Simulation summary

Q: What does r2SCAN+rVV10 give for a (10-14)-oriented surface of dizirconium carbide (R-3m)?
A: The surface energy is 2.02 J/m2.

Task: estimate the DFT (r2SCAN) result for a (1 0 0)-oriented surface of LiAlGe2P4 (I-4).
Answer: ionization energy 5.03 eV

Q: What does DFT (r2SCAN) give for a (0 1 1)-oriented surface of calciolangbeinite (K2Ca2(SO4)3) (P2_12_12_1) (remark: perhaps lowered by a distortion)?
A: The surface energy is 0.61 J/m2.

Task: estimate the DFT (r2SCAN) result for Li4Zn2GaSbSe2S6 (C2).
Answer: volume 21.6 Å³/atom

Task: estimate the DFT (r2SCAN) result for neutral V_{In} in Zr7RhInAl (P4/mmm).
Answer: change of the net moment by a vacancy 0.00 μB

Task: estimate the DFT (r2SCAN) result for Nd11Se8S8 (P-4).
Answer: energy of formation -2.27 eV/atom

Task: estimate the r2SCAN+D4 result for W4SbAs2Se8 (P-1).
Answer: energy of formation -0.48 eV/atom

Task: estimate the hybrid DFT (HSE06) result for Zr(TeO3)2 (P2_1/c).
Answer: calculated band gap 4.52 eV

Task: estimate the DFT (r2SCAN) result for SnB2O4 (R-3).
Answer: net moment 0.00 μB/atom

Task: estimate the r2SCAN+rVV10 result for a (0 1 0)-oriented surface of Re17OsGeAs41 (Cm).
Answer: surface energy 1.32 J/m2

Task: estimate the DFT (r2SCAN) result for the (10-11) surface of NiCuBi2 (P-3m1) (no spin).
Answer: work function 4.33 eV

Task: estimate the DFT (r2SCAN) result for ZrTa5C6 (C2/m) (remark: 100% if the elements aren't told apart).
Answer: share of the equilibrium shape on its main form of face 67 %